Calculated properties

When a surface P atom (bonded to 2 In, and to O of the adsorbate; 1.3 Å above the adsorbate-free surface's top heavy atom) beside intact adsorbed O2 on bare (110) face of InP (surface coverage 0.68 nm⁻²) is calculated with r2SCAN on r2SCAN+rVV10 geometries (remark: a bond of the surface opens), the Bader effective charge of phosphorus in the ground state is 0.35 e and the atoms-in-molecules (AIM) charge on P with the core vacancy present and its charge counted is 0.24 e. We ran r²SCAN on a rhenium–phosphorus defect pair ($\mathrm{Re_{W}}$–$\mathrm{P_{Se}}$) in 2H-WSe$_{2}$ (P6$_{3}$/mmc, no. 194) (2H polytype, at the measured lattice, charge 0, atom: P with 1 Re at 2.42 Å and 2 W at 2.43 Å, part of the defect) and found that its ground-state partial charge on phosphorus from Bader analysis is -0.45 e. When P bound to the Ta vacancy in TaC (Fm$\bar{3}$m, no. 225) (nearest neighbors of P: 3 C) is calculated with r²SCAN, the P Bader charge is 1.52 e and the V$_{Bader}$(P) is 8.8 Å^3. We ran r²SCAN on P substituting for Ni in amorphous Ni$_{50}$Ta$_{50}$ (mean across local environments, one per site) (remark: a learned potential made the glass) and found that its q$_{Bader}$(P) is -1.19 e, its P Bader volume is 15.4 Å^3, its magnetic moment of P is 0 μ_B and its d$_{NN}$ of P is 2.25 Å.